Within r²SCAN, Y2Ru2B2C (C2/m) is found to have a number of electrons in occupied 4d states per Y atom of 1.9, a DOS-weighted average of E − EF over occupied Y 4d states of -2.77 eV, a number of electrons in occupied 4d states per Ru atom of 7.1, a DOS-weighted average of E − EF over occupied Ru 4d states of -3.49 eV, a number of electrons in occupied 2p states per B atom of 2.4 and a DOS-weighted average of E − EF over occupied B 2p states of -3.06 eV.
Within r²SCAN+rVV10, potassium zinc indium bromide (KZnInBr4) (No. 11) is found to have a number of electrons in occupied 5p states per In atom of 0.8, a number of electrons in occupied 4p states per Br atom of 5.6 and an occupied Br 4p band centre relative to the VBM of -2.01 eV.
Within r²SCAN, YCoAl11 intermetallic (No. 12) is found to have a number of electrons in occupied 4d states per Y atom of 2.3, a DOS-weighted average of E − EF over occupied Y 4d states of -2.65 eV, a number of electrons in occupied 3d states per Co atom of 8.1, a DOS-weighted average of E − EF over occupied Co 3d states of -2.04 eV, a number of electrons in occupied 3p states per Al atom of 2.1 and a DOS-weighted average of E − EF over occupied Al 3p states of -4.42 eV.
Rb3PrEr2S6 (C2/m) was studied in r²SCAN+rVV10, where its number of electrons in occupied 4p states per Rb atom equals 6.0, its occupied Rb 4p band centre relative to the VBM equals -10.11 eV, its number of electrons in occupied 5d states per Pr atom equals 1.8, its number of electrons in occupied 5d states per Er atom equals 1.8, its number of electrons in occupied 3p states per S atom equals 4.9 and its occupied S 3p band centre relative to the VBM equals -1.37 eV.
Within r²SCAN, As2 Si1 Ti6 (No. 189) is found to have a number of electrons in occupied 4p states per As atom of 3.9 and a DOS-weighted average of E − EF over occupied As 4p states of -4.33 eV.
yttrium rhodium silicide (Y2Rh2Si3) (No. 63) was studied in r²SCAN, where its number of electrons in occupied 4d states per Y atom equals 2.2, its DOS-weighted average of E − EF over occupied Y 4d states equals -2.70 eV, its number of electrons in occupied 4d states per Rh atom equals 8.4, its DOS-weighted average of E − EF over occupied Rh 4d states equals -2.71 eV, its number of electrons in occupied 3p states per Si atom equals 2.8 and its DOS-weighted average of E − EF over occupied Si 3p states equals -3.44 eV.
Sc3FeIn3Ge2 (P-62m) was studied in r²SCAN, where its number of electrons in occupied 3d states per Sc atom equals 1.9, its DOS-weighted average of E − EF over occupied Sc 3d states equals -1.95 eV, its number of electrons in occupied 3d states per Fe atom equals 6.9, its DOS-weighted average of E − EF over occupied Fe 3d states equals -1.96 eV, its number of electrons in occupied 5s states per In atom equals 1.1 and its DOS-weighted average of E − EF over occupied In 5s states equals -6.40 eV.
Within r²SCAN+rVV10, As2 B1 K2 Rb1 (No. 15) is found to have a number of electrons in occupied 4p states per Rb atom of 6.0, an occupied Rb 4p band centre relative to the VBM of -11.75 eV, a number of electrons in occupied 3p states per K atom of 6.0, an occupied K 3p band centre relative to the VBM of -14.52 eV, a number of electrons in occupied 2p states per B atom of 2.5 and a number of electrons in occupied 4s states per As atom of 1.6.
Within r²SCAN+U, cesium actinium cobalt oxide (CsAcCoO4) (No. 11) is found to have a number of electrons in occupied 5p states per Cs atom of 5.9, an occupied Cs 5p band centre relative to the VBM of -7.11 eV, a number of electrons in occupied 3d states per Co atom of 6.7, an occupied Co 3d band centre relative to the VBM of -4.83 eV, a number of electrons in occupied 6d states per Ac atom of 1.1 and an occupied Ac 6d band centre relative to the VBM of -2.43 eV.
Within r²SCAN, lanthanum zinc silicide (LaZn4Si3) (No. 123) is found to have a number of electrons in occupied 5d states per La atom of 2.4, a DOS-weighted average of E − EF over occupied La 5d states of -3.64 eV, a number of electrons in occupied 4f states per La atom of 0.3, a DOS-weighted average of E − EF over occupied La 4f states of -1.71 eV, a number of electrons in occupied 3d states per Zn atom of 9.9 and a DOS-weighted average of E − EF over occupied Zn 3d states of -8.22 eV.
Within r²SCAN, Sr2Rh3AuSn4 intermetallic (No. 115) is found to have a number of electrons in occupied 5p states per Sn atom of 2.9 and a DOS-weighted average of E − EF over occupied Sn 5p states of -2.95 eV.
Within r²SCAN+U, Ni3 O16 Te3 Ti2 (No. 8) is found to have a number of electrons in occupied 3d states per Ni atom of 8.2, an occupied Ni 3d band centre relative to the VBM of -2.92 eV, a number of electrons in occupied 3d states per Ti atom of 1.9, an occupied Ti 3d band centre relative to the VBM of -3.51 eV, a number of electrons in occupied 5s states per Te atom of 0.7 and an occupied Te 5s band centre relative to the VBM of -10.70 eV.